Simulation summary

- Si0.71Ca0.29OxNy glass (N/(N+O) = 0.66): r2SCAN with HSE06's shift (remark: a learned potential made the glass) theoretical Tauc gap energy E_T 4.80 eV, optical constant n at 633 nm 1.894
- Ga20Ge14Se54Si12 glass: r2SCAN with HSE06's shift (remark: a learned potential made the glass) optical constant n at 1550 nm 2.767
- amorphous Ta67Zr26Al7 oxide: r2SCAN+rVV10 (remark: a learned potential made the glass) volumetric mass density 6.888 g/cc, Young's modulus 102 GPa, mean cationic coordination number ⟨CN⟩ 5.76, mean bond distance 1.998 angstrom, E_form -3.18 eV/atom
- Zr0.5Si0.37Ti0.13O2 glass: r2SCAN with HSE06's shift (remark: a learned potential made the glass) theoretical Tauc gap energy E_T 4.82 eV, optical constant n at 633 nm 1.929